First-principles data

Calculations on an ordered monolayer of the thiol C11H22S (R-SH → RS* + H*, R = undec-10-enyl, H* on a surface anion) on pristine (-111) facet of monoclinic-phase HfO2 (Γ = 4.58 molecules nm⁻², 2/cell) with rev-vdW-DF2 (remark: this kind of calculation missed its lab check; such changes were mostly too negative; protons moved, so the layer isn't quite the equation's product) yield a coating-induced work function change Δφ from the vacuum level shift under flat-band conditions of -0.48 eV.